Simulation summary

In2NiZr (Cmcm) by r²SCAN => compression modulus 117 GPa
NiCo2Y (R-3m) by r²SCAN => enthalpy of formation -0.18 eV per atom